NaNO₃ (P6₃/mmc) by r²SCAN -> magnetic moment per atom 0.0 Bohr magnetons per atom